Simulation summary

PTe3 (R-3m); r2SCAN+rVV10; volume: 30 Å^3/atom
LuTh2Te7 (P21/m), no spin; r2SCAN+rVV10; volume: 32 Å^3/atom
Eu<sub>2</sub>IF<sub>3</sub> (P-3m1, trigonal); r²SCAN; volume: 20 Å^3/atom
CoAuO2 (R-3m), no spin; r2SCAN+U; volume: 11 Å^3/atom
Pt<sub>3</sub>V<sub>2</sub> (Cmmm, orthorhombic); r2SCAN+D4; volume: 14 Å^3/atom
Cr<sub>4</sub>Al<sub>2</sub>Cs<sub>3</sub>F<sub>21</sub> (Cmcm, orthorhombic); r2SCAN+rVV10; volume: 15 Å^3/atom
Cr<sub>2</sub>RbOSe<sub>2</sub> (P4/mmm, tetragonal); r2SCAN+rVV10; volume: 20 Å^3/atom
Rh<sub>2</sub>Fe<sub>3</sub>Mn<sub>4</sub> (P-3m1, trigonal); r²SCAN; volume: 13 Å^3/atom